Calculated properties

formula & case & functional & remark & out-of-plane IR intensity per cell [km/mol] \\
\hline
H/Si(001)-(2×1) & band of the twist of SiH2 bonded to two Si (2 modes per cell) at the reacting site before the step H* + H* → H2(g) (with one atom from each of two neighbouring top atoms that aren't dimerised (SiH-H and SiH-H); each site atom also has an outer H), 2.4 nm² cell & r2SCAN+rVV10 & not checked against measurements; this method's intensities are noisy on Si and Ge, and weak ones by twofold or more & 0.2 \\
α-cristobalite SiO2(101) with 4.9 NH2 per nm² & band of the antisymmetric Si-C stretch of CH3 bonded to Si (mixed with the rock of CH3 bonded to Si; motion of the slab's own bonds; the lower in wavenumber of 2 such; one mode per cell) at the reacting site after the step N-H* + SiMe3(NMe2) → N-SiMe3* + HNMe2, 1.6 nm² cell & rev-vdW-DF2 & not checked against measurements; one of several forms of this termination; the product may have lower forms; less sure, as it couples to atoms that were held & 0.2 \\
pristine (0001) face of beta-Si$_3$N$_4$ & band of the antisymmetric Si-N stretch of N bonded to Hf and two Si (3 modes per cell) at the reacting site after the step HfCl4 → HfCl3* + Cl*, 1.5 nm² cell & PBEsol & not checked against measurements; the product may have lower forms & 50 \\